First-principles data

r2SCAN run on Ca₂Rh₂As (#43) finished: bulk modulus = 76 GPa
r²SCAN+rVV10 run on CdNb2O6 (C2/m) finished: bulk modulus = 118 GPa
r2SCAN run on B1 YAs finished: bulk modulus = 82 GPa
PBE run on Ca₃GdMg₄ (#229) finished: bulk modulus = 29 GPa
r2SCAN run on BaLa₂Se₄ (#122) finished: bulk modulus = 54 GPa
r2SCAN run on CeSc₄Al₅ (#166) finished: bulk modulus = 74 GPa
r2SCAN run on W2Cr7Os3C8 (P-6m2) finished: bulk modulus = 369 GPa
r2SCAN run on NaMg₂Pt (#225) finished: bulk modulus = 67 GPa
r²SCAN+rVV10 run on La2ThGeSe3 (Cc) finished: bulk modulus = 75 GPa
r²SCAN+rVV10 run on KMo₂O₄ (#2) finished: bulk modulus = 104 GPa
r²SCAN+rVV10 run on CdSO₄ (#63) finished: bulk modulus = 65 GPa
r2SCAN run on NbCrNi₂Sn₂ (#194) finished: bulk modulus = 142 GPa
r2SCAN run on Ti₄NbAlTe₂ (#12) finished: bulk modulus = 133 GPa
r2SCAN run on TiTaGeC (#186), spin polarization neglected finished: bulk modulus = 192 GPa
r2SCAN run on A15 V₃Co finished: bulk modulus = 229 GPa
PBE run on Sm2CrN3 (Immm), no spin finished: bulk modulus = 174 GPa
r²SCAN+rVV10 run on Sc2BeB2C (Pmm2) finished: bulk modulus = 179 GPa
r2SCAN run on Mg₂VB₆ (#191) finished: bulk modulus = 192 GPa
r2SCAN run on GdTa2Ge2 (I4/mmm) finished: bulk modulus = 138 GPa
r²SCAN+rVV10 run on NaHg₂O₂I (#66) finished: bulk modulus = 44 GPa
r2SCAN run on V₅Al₂B₄ (#71) finished: bulk modulus = 192 GPa
r2SCAN run on W2Ni3B (P63/mmc), no spin finished: bulk modulus = 309 GPa
PBE run on TaMnSi (P-62m), no spin finished: bulk modulus = 231 GPa
r²SCAN+rVV10 run on epsilon-Ag2V4O11 (C2/m) finished: bulk modulus = 92 GPa
r²SCAN+rVV10 run on KZn₄P₃ (#166) finished: bulk modulus = 59 GPa
r²SCAN+rVV10 run on YAcF₆ (#11) finished: bulk modulus = 105 GPa
r2SCAN run on UIr₂Si₂ (#139) finished: bulk modulus = 187 GPa
r2SCAN run on RuOs₈Pd (#156), spin polarization neglected finished: bulk modulus = 378 GPa
r2SCAN run on L12 ScGa₃ finished: bulk modulus = 83 GPa
r2SCAN run on layered LiCoO₂ finished: bulk modulus = 164 GPa [experiment: bulk modulus = 149.2 GPa]
r²SCAN+rVV10 run on ThSbTe (#129) finished: bulk modulus = 76 GPa
r2SCAN run on CaU4O13 (P-1), no spin finished: bulk modulus = 73 GPa